Calculated properties

detailed balance with unit sticking on optB88-vdW//rev-vdW-DF2 gives CO(ads) on nitrogen-terminated ε-TaN(10$\bar{1}$1) (remark: the same calculation in rev-vdW-DF2 missed its lab check on binding energies) a log10 of the desorption rate constant in s⁻¹ (200 °C) of -3.2, a log10 of the desorption rate constant in s⁻¹ (300 °C) of 0.3 and a log10 of the desorption rate constant in s⁻¹ (400 °C) of 2.7.
r²SCAN gives an O atom (bonded to 3 In and 1 Zn; 3.91 Å from the defect) at an O vacancy (charge 0; the missing O was bonded to 4 In; nearest metals In at 2.0 Å, In at 2.0 Å, In at 2.5 Å, In at 3.0 Å and Zn at 3.4 Å) in amorphous 10:1:1 indium-gallium-zinc oxide (remark: not checked against measurements; a learned potential made the glass; it may ionize in a larger cell; with the core hole its sign may differ) an initial-state O 1s binding-energy shift (relative to its element's mean in the defect-free film) of 0.43 eV and an initial-state O 1s binding-energy shift (relative to the same atom without the defect) of 0.07 eV.
rev-vdW-DF2 gives CH$_{3}$C* dissociation into CH$_{3}$* and C* on Ru(0001) (remark: this method missed its lab check; a stray imaginary mode, so a lower structure may lie near) an activation barrier from the adsorbed reactant of 1.45 eV.
r²SCAN predicts that P at the Ir(111)/α-quartz SiO$_{2}$(0001) coincidence interface with O-terminated SiO$_{2}$ (minimum-energy site, areal solute density 1/0.83 nm⁻², commensurate 13:4 surface cells, θ = 13.9°, ε(SiO$_{2}$) = -0.4%, -0.4%) (remark: an idealized interface, with no sites tried inside the SiO2; the partner has distorted) has a shortest P-O distance from the solute of 1.59 Å, a Bader charge of the P solute of 1.98 e and a Voronoi volume of the P solute of 10.1 Å³.
HSE06-D3(BJ)//r2SCAN+rVV10 predicts that the reaction Hf(NMe2)4 → Hf(NMe2)3* + NMe2* (Hf(NMe2)4 = tetrakis(dimethylamido)hafnium) on OH-terminated a-MoO$_{3}$ (4.1 OH/nm²) as a model for molybdenum native oxide (1.46 nm² supercell) (remark: not checked against measurements; one patch of a glass that a learned potential made) has a reaction energy (from the separated reactants to the adsorbed products) of -2.95 eV.
DD-r2SCAN gives tantalum at an interstitial site in m-HfO$_{2}$ (spin state with total moment 0 μB for defect charge +1 and 1 μB for defect charge 0) (remark: a lower electronic state was found; the host also self-traps holes; such values missed their lab check) an emission width at 0 K (hole capture at charge 0) of 0.38 eV.
r2SCAN+rVV10//rev-vdW-DF2 predicts that Al(CH3CH(CH2)CH3)3 adsorbed on Al/Ni-terminated NiAl(110) precovered with 1.8 (Cp) per nm² (surface cell area 1.64 nm²) (remark: the same calculation in rev-vdW-DF2 missed its lab check on clean surfaces; an adsorbed state may be short-lived; it binds differently on the clean surface) has a change in adsorption energy from the clean surface (positive if weaker) of 0.25 eV.
ωB97M-V//ωB97X-D3(BJ) gives the gas-phase ion-pair formation e⁻ + AlHEt2 → AlEt2⁺ + H⁻ + e⁻ (remark: not checked against measurements) a thermochemical threshold energy at 0 K of 8.81 eV.
r2SCAN with HSE06 band edges gives carbon at an interstitial site in α-AlF$_{3}$ (space group No. 167) (remark: a lower state may be missing; such peaks were too low in GaN) an emission peak if radiative (electron capture at charge +1) of 3.86 eV.
r2SCAN + a Boltzmann size-effect model predicts that Mo$_{3}$Al$_{8}$ (space group No. 12) ((110) single crystal, transport along [1$\bar{1}$0], fully diffuse surface scattering (p = 0)) (remark: not checked against measurements; its bulk resistivity comes from a calculation that missed its lab check; it has a gap in HSE06, so may be no metal) has a square-wire resistivity at 295 K (5 nm wide) of 1090 μΩ cm, a square-wire resistivity at 295 K (10 nm wide) of 682 μΩ cm and a square-wire resistivity at 295 K (20 nm wide) of 460 μΩ cm.
r2SCAN+rVV10 with HSE06 band edges predicts that Pt on Mo's site in 2H-MoS2 (space group P63/mmc) (with the pure elements as reservoirs) (remark: not checked against measurements) has a formation energy with Fermi level in mid gap of 5.00 eV and a most stable charge with Fermi level in mid gap of -1 e.
PW6B95-D3(BJ)//ωB97X-D3(BJ) gives the gas-phase formation of MoH(O)$_{2}$I and SiH$_{3}$SiH$_{2}$I from MoO$_{2}$I$_{2}$ and Si$_{2}$H$_{6}$ via ligand exchange (remark: not checked against measurements) an activation enthalpy at 298 K (from separated reactants, singlet path) of 101.9 kJ/mol.
HSE06 ΔSCF on r2SCAN+rVV10 geometries gives an F atom (bonded to Ti; accepting an H bond from O; one of 4 alike) of intact adsorbed TiF4 on α-cristobalite SiO$_{2}$(101) surface with 4.9 single silanol groups per nm² (surface coverage 0.61 nm⁻²) (remark: not checked against measurements) a core-level F 1s binding-energy shift (relative to F bonded to Ti in gaseous TiF4) of -1.93 eV.
RPBE on rescaled r2SCAN geometries (VASP) predicts that Te replacing Al at the coherent twin interface with (111) twin plane in Al (space group No. 225) (remark: not checked against measurements) has a segregation energy (on the site nearest the fault plane, negative if bound) of -0.123 eV.
HSE06 on r2SCAN geometries predicts that a Ga atom (neighbours O at 1.86, 1.86, 1.87 and 1.92 Å; H at 1.99 Å; nearest metal Zn at 2.89 Å; 1.99 Å from the defect) at interstitial H (charge 0; as H on metal; nearest metals Zn at 1.7 Å, Ga at 2.0 Å, In at 2.9 Å, In at 3.0 Å and Ga at 3.2 Å) in amorphous 2:1:2 indium-gallium-zinc oxide (remark: a learned potential made the glass; the structure isn't a minimum in HSE06; this method's Ga and In couplings were 30 to 70% too small in two measured radicals; the isotropic part lacks core polarization; this form is never the stable one in HSE06) has an isotropic ⁶⁹Ga hyperfine coupling of -140 MHz, a principal ⁶⁹Ga hyperfine value (smallest in size) of -135 MHz, a principal ⁶⁹Ga hyperfine value (middle in size) of -142 MHz and a principal ⁶⁹Ga hyperfine value (largest in size) of -144 MHz.
rev-vdW-DF2 gives CHNH* → CNH* + H* on the Al-terminated Al$_{3}$Ta(110) surface a C-H distance in the transition state (breaking bond) of 1.56 Å, a magnitude of the transition state's imaginary frequency (rigid slab) of 832 cm-1, a net Bader charge on the adsorbate in the transition state of -2.03 e and a zero-point correction to the forward barrier of -0.18 eV.
HSE06 on r2SCAN geometries predicts that an additional aluminum atom in the amorphous Al$_{2}$O$_{3}$ matrix (average of the lowest-energy sites of the cells) (remark: not checked against measurements; a learned potential made the glass; a charge between them is left out, as it didn't stay on the guest) has a transition level above valence band (+3/+1) of 3.99 eV.
r²SCAN gives BAs (space group No. 216) (sheared along [$\bar{1}$$\bar{1}$2] on (111), cell otherwise free to relax) a volume change (at 1.4% shear strain) of 0.0 %, a volume change (at 3.5% shear strain) of 0.0 %, a volume change (at 7% shear strain) of 0.1 %, a volume change (at 10.5% shear strain) of 0.2 %, a volume change (at 14% shear strain) of 0.4 % and a volume change (at 17.5% shear strain) of 0.6 %.
r2SCAN + a Boltzmann size-effect model gives V$_{3}$B$_{4}$ (space group No. 71) (single-crystalline, (111) top surface, in-plane current with I ⟂ [1$\bar{1}$0], specularity parameter p = 0 at all surfaces) (remark: not checked against measurements; its bulk resistivity comes from a calculation that missed its lab check) a square-wire resistivity at 295 K (5 nm wide) of 29.4 μΩ cm, a square-wire resistivity at 295 K (10 nm wide) of 19.8 μΩ cm and a square-wire resistivity at 295 K (20 nm wide) of 14.9 μΩ cm.
RPBE gives diffusive transport of nitrogen along the Rh(111)/TiN(111) coincidence interface (TiN terminated by Ti) (16:13 coincidence cell, rotation angle 13.9°, TiN strained by -0.4% and -0.4%) (remark: the same calculation in r2SCAN missed its lab check; an idealized interface) a segregation energy from its most stable site in bulk Rh (negative if bound) of -1.87 eV.
PW6B95-D3(BJ)//ωB97X-D3(BJ) predicts that the gas-phase reaction Hf(CH3)2Cp2 + SiH(OSiH3)3 → HfH(CH3)2Cp + Si(OSiH3)3(cyclo[CHCHCHCHCH]) (second reactant: a molecular model of a hydride; surface modeled: silica) (remark: not checked against measurements) has a reaction enthalpy at 298 K of 179.2 kJ/mol.
LAK on r2SCAN geometries predicts that an O atom (bonded to 3 Ga at 1.83 to 1.94 Å) in Ga$_{2}$O$_{3}$ in the amorphous phase (non-defective cell, melt-quench realization 3) (remark: such values missed their lab check; a learned potential made the glass) has a quadrupole coupling C_Q of ¹⁷O of 5.98 MHz.
r²SCAN predicts that 1T-TiSe$_{2}$ (remark: without dispersion, so weakly bound layers or chains may lie too far apart; the lattice has imaginary phonons at 295 K in one or more functionals) has a lattice constant a of 3.560 Å and a lattice constant c of 6.319 Å. Measurements on it find a = 3.542, c = 6.015 Å (1T).
r2SCAN+rVV10 on rescaled PBEsol geometries predicts that the close-packed steps (A and B in turn) on the (0001) surface of Ti (space group P63/mmc) (unreconstructed, one layer high, from the vicinal (01-16) surface with terraces 7.5 Å wide, mean of two alternating steps) (remark: this method missed its lab check; run without spin, though a magnetic state lies lower) has a step formation energy per period of 241 meV and a step formation energy per length of 82.4 meV/Å.